Task: estimate the DFT-r2SCAN result for rhombohedral BaSr2(PO4)2 in No. 166.
Answer: vibrational Helmholtz free energy at 50 K 78 meV atom⁻¹, vibrational Helmholtz free energy at 100 K 76 meV atom⁻¹, vibrational Helmholtz free energy at 200 K 65 meV atom⁻¹, vibrational Helmholtz free energy at 298 K 47 meV atom⁻¹, vibrational Helmholtz free energy at 600 K -42 meV atom⁻¹ and vibrational Helmholtz free energy at 1000 K -214 meV atom⁻¹

Q: What does HSE06+SOC give for mobile electrons in cristobalite-type PON in No. 24?
A: The absolute Seebeck coefficient S(T = 600 K) at doping level N = 1e+18 cm⁻³ is -625 uV/K, the absolute Seebeck coefficient S(T = 600 K) at doping level N = 1e+19 cm⁻³ is -429 uV/K, the absolute Seebeck coefficient S(T = 600 K) at doping level N = 1e+20 cm⁻³ is -245 uV/K and the absolute Seebeck coefficient S(T = 600 K) at doping level N = 1e+21 cm⁻³ is -100 uV/K.

Q: What does DFT-r2SCAN give for monoclinic SmMoO4F in No. 14 (at 300 K)?
A: The lattice thermal conductivity κ_L in the a direction is 2.1 W/m-K, the κ_ph ∥ b is 1.8 W/m-K and the κ_lat (c axis) is 2.4 W/m-K.

Task: estimate the r²SCAN+U result for Fe2InSnO6 in P1.
Answer: maximum phonon wavenumber 657 cm-1, highest zone-centre LO frequency 651 cm-1, average phonon frequency ⟨ω⟩ 342 cm-1, Θ_D from the first moment of the phonon DOS 655 K, largest phonon band gap 0 cm-1 and vibrational energy at 0 K 63.5 meV atom⁻¹

Q: What does DFT-r2SCAN give for TbNiIn in P-62m?
A: The pressure shift rate of the highest-frequency vibrational mode is 4.4 cm-1/GPa, the mode gamma of the highest-energy phonon is 2.08, the lowest Grüneisen parameter among modes from 50 cm-1 upward is 1.2 and the bulk modulus B is 93 GPa.

Q: What does DFT-r2SCAN give for triclinic YSc3(BO3)4 in No. 2 (at 300 K)?
A: The phonon thermal conductivity is 7.4 W/m-K, the phonon thermal conductivity of the isotopically pure crystal is 7.5 W/m-K, the lattice thermal conductivity including grain-boundary scattering (100 nm grains) is 5.5 W/m-K, the thermal diffusivity due to phonons is 3.0 mm²/s, the isochoric heat capacity per unit volume is 2.51 MJ/(m³ K) and the heat-capacity-weighted phonon–phonon linewidth in per cent of frequency is 1.6.

Task: estimate the HSE06+SOC result for electrons in SiAsSe3 in R-3.
Answer: absolute Seebeck coefficient S(T = 300 K) at doping level N = 1e+18 cm⁻³ -564 uV/K, absolute Seebeck coefficient S(T = 300 K) at doping level N = 1e+19 cm⁻³ -367 uV/K, absolute Seebeck coefficient S(T = 300 K) at doping level N = 1e+20 cm⁻³ -183 uV/K and absolute Seebeck coefficient S(T = 300 K) at doping level N = 1e+21 cm⁻³ -59 uV/K

Task: estimate the DFT-r2SCAN result for monoclinic BiTiBO5 in No. 15 (remark: has imaginary modes; without LO-TO splitting).
Answer: highest Γ-point phonon frequency 925 cm-1

Task: estimate the r²SCAN+rVV10 result for orthorhombic RbI3 in No. 62.
Answer: avg. on-site spring constant k of Rb 20 N/m and avg. on-site spring constant k of I 47 N/m

Q: What does DFT-r2SCAN give for monoclinic Bi2P4O13 in No. 15?
A: The maximum phonon wavenumber is 1269 cm-1, the average phonon frequency ⟨ω⟩ is 492 cm-1, the Θ_D from the first moment of the phonon DOS is 944 K, the largest phonon band gap is 150 cm-1, the vibrational energy at 0 K is 91.5 meV atom⁻¹ and the c_V(298 K) is 0.412 kJ/(kg K).

Task: estimate the DFT-r2SCAN result for IrAsP in P21/c.
Answer: bandgap temperature coefficient dE_g/dT at 300 K -0.42 meV/K, energy gap shift due to zero-point motion -77 meV, band gap renormalization at 300 K -159 meV, ΔE_g (0 K → 300 K) -82 meV and average electronic permittivity ε_el 16.40

Q: What does DFT-r2SCAN give for tetragonal GdYV2O8 in No. 119?
A: The average phonon frequency of the Gd atoms is 136 cm-1, the average phonon frequency of the Y atoms is 178 cm-1, the average phonon frequency of the V atoms is 431 cm-1 and the average phonon frequency of the O atoms is 429 cm-1.

Task: estimate the r²SCAN and HSE06 result for trigonal Gd2O2Se in No. 164.
Answer: optical dielectric constant 5.05, lattice contribution to the permittivity ε_latt 9.03, optical refractive index 2.25, birefringence magnitude 0.006, reflectance R (hν < E_g) 0.148 and α_e 12.4 Å³ per formula unit

Task: estimate the DFT-r2SCAN result for chalcopyrite CuBSe2 in No. 122 (at 600 K).
Answer: median free path ℓ of the phonons that carry heat 43 nm, thermal-conductivity-weighted median phonon group velocity 2.7 km/s and median heat-carrier lifetime 14 ps

Q: What does DFT-r2SCAN give for perovskite NaSbO3 (at 600 K)?
A: The phonon thermal conductivity is 4.2 W/m-K, the phonon thermal conductivity of the isotopically pure crystal is 4.2 W/m-K, the lattice thermal conductivity including grain-boundary scattering (100 nm grains) is 3.6 W/m-K, the thermal diffusivity due to phonons is 1.2 mm²/s, the isochoric heat capacity per unit volume is 3.40 MJ/(m³ K) and the heat-capacity-weighted phonon–phonon linewidth in per cent of frequency is 4.0.

Q: What does r²SCAN and r²SCAN+rVV10 give for wurtz-stannite AgCd2GaSe4?
A: The refractive index for light polarized along the a axis is 2.612, the refractive index for polarisation parallel to the b-axis is 2.611 and the refractive index for polarisation parallel to the c-axis is 2.633.

In the lab, CuCl (F-43m) shows an electronic permittivity of 3.57 (square of refractive index).
Q: What does DFT-r2SCAN give for zinc-blende CuCl in F-43m?
A: The frequency of the most intense Raman mode is 156 cm-1, the integrated intensity of the strongest Raman line as a percentage of the total is 100, the Raman efficiency of the strongest peak is 830 ×10⁻⁹ per cm per sr, the total Raman scattering efficiency S is 830 ×10⁻⁹ per cm per sr and the average electronic permittivity ε_el is 4.50.

Task: estimate the r²SCAN+U and HSE06 result for orthorhombic Cu2NiO3 in No. 59.
Answer: static dielectric constant ε_0 10.6

Task: estimate the r²SCAN+rVV10 result for Zr2Br3Cl3 in P-62m (at 300 K).
Answer: median v_g (heat carriers, lowest-κ direction) 0.96 km/s and median phonon scattering time for heat-carrying modes in the direction of poorest heat conduction 10 ps

Task: estimate the DFT-r2SCAN result for Ti3VC4 in Cmmm.
Answer: average phonon frequency of the Ti atoms 307 cm-1, average phonon frequency of the V atoms 239 cm-1 and average phonon frequency of the C atoms 596 cm-1

Task: estimate the DFT-r2SCAN result for monoclinic KBaB5O9 in No. 14 (at 600 K).
Answer: force from third-order IFCs as % of that from second-order IFCs at classical thermal displacements 18, 100 × τ_4ph⁻¹/τ_total⁻¹ for heat-carrying modes 28 and tunnelling contribution as a percentage of thermal conductivity 52

Q: What does DFT-r2SCAN give for CaSi2B2O8 in Pnma?
A: The frequency of the most intense Raman mode is 609 cm-1, the integrated intensity of the strongest Raman line as a percentage of the total is 26, the Raman efficiency of the strongest peak is 17 ×10⁻⁹ per cm per sr, the total Raman scattering efficiency S is 68 ×10⁻⁹ per cm per sr and the average electronic permittivity ε_el is 2.70.

Task: estimate the r²SCAN+rVV10 result for triclinic CuC6O4N8H4 in No. 2.
Answer: c_V(298 K) 0.883 kJ/(kg K)

Task: estimate the DFT-r2SCAN result for rhombohedral Y6BiO12 in No. 148 (remark: In frozen waves, with the same functional and other k-points, the mode nearest to the one at 115 cm⁻¹ lies at 126, so that frequency is doubtful).
Answer: percent a-axis strain at 1% volumetric strain 0.33 and percent change in lattice parameter c per 1% change in volume 0.35

Task: estimate the DFT-r2SCAN result for SrGe6N8 in Imm2 (remark: signs depend on the cell's orientation).
Answer: Pockels coefficient r23 -2.49 pm/V, Pockels coefficient r13 -2.42 pm/V, Pockels coefficient r42 -1.27 pm/V, Pockels coefficient r33 0.35 pm/V and Pockels coefficient r51 0.10 pm/V

Task: estimate the DFT-r2SCAN result for hexagonal Sc5Si3 in No. 193 (remark: without LO-TO splitting).
Answer: highest Γ-point phonon frequency 348 cm-1

Task: estimate the r²SCAN+SOC result for orthorhombic CuMg14AlO16 in No. 47 (remark: The undoped crystal's own electrons and holes change the coefficient by 10 μV/K or more up to 10¹⁸ per cm³ at 900 K, and the second set's often at heavier doping and lower temperature too. Those values hang on the gap, and on giving electrons and holes the same relaxation time. r2SCAN usually makes a gap too narrow. HSE06 gives these bands a gap of 2.64 eV).
Answer: 900 K conductivity-to-relaxation-time ratio (undoped) 0.0053 ×10¹⁸ per Ω m s

Q: What does DFT-r2SCAN give for monoclinic Ho(CH3ON)2(HCO2)3 in No. 5?
A: The pressure shift rate of the highest-frequency vibrational mode is 5.3 cm-1/GPa, the mode gamma of the highest-energy phonon is 0.06 and the bulk modulus B is 38 GPa.

Task: estimate the r²SCAN+rVV10 result for rhombohedral Cs3Ho2Br9 in No. 167.
Answer: √⟨u²⟩ per Cartesian component for Cs at 298 K 0.183 Å, √⟨u²⟩ per Cartesian component for Ho at 298 K 0.135 Å and √⟨u²⟩ per Cartesian component for Br at 298 K 0.170 Å

Q: What does DFT-r2SCAN give for monoclinic Cr3Se3S in No. 8 (at 600 K) (remark: metallic, and in good metals electrons carry most of the heat; the lattice part leaves out scattering by electrons, so may be too high)?
A: The phonon thermal conductivity is 2.4 W/m-K, the phonon thermal conductivity of the isotopically pure crystal is 2.4 W/m-K, the lattice thermal conductivity including grain-boundary scattering (100 nm grains) is 2.0 W/m-K, the thermal diffusivity due to phonons is 1.1 mm²/s, the isochoric heat capacity per unit volume is 2.09 MJ/(m³ K) and the heat-capacity-weighted phonon–phonon linewidth in per cent of frequency is 2.7.

Task: estimate the r²SCAN+rVV10 result for monoclinic AgGe2AsSe6 in No. 15.
Answer: √⟨u²⟩ per Cartesian component for Ag at 0 K 0.059 Å, √⟨u²⟩ per Cartesian component for Ge at 0 K 0.044 Å, √⟨u²⟩ per Cartesian component for As at 0 K 0.049 Å and √⟨u²⟩ per Cartesian component for Se at 0 K 0.049 Å

Task: estimate the r²SCAN+U result for trigonal NiRuTeO6 in No. 163 (remark: has imaginary modes).
Answer: softest phonon mode frequency (negative if unstable) -259 cm-1